{"formula": "Ca2Eu2Mg2N", "sg": "I41/amd", "xc": "r²SCAN+rVV10", "maximum on-site magnetic moment [μB]": 6.65, "saturation magnetic polarisation J_s [T]": 0.89, "absolute DOS spin polarization at E_F [%]": 46, "energy of the lowest non-ferromagnetic order relative to the ferromagnetic state [meV per magnetic atom]": 18}
{"formula": "LiNi2P2", "sg": "No. 139", "xc": "r2SCAN meta-GGA", "E_f [eV atom⁻¹]": -0.6}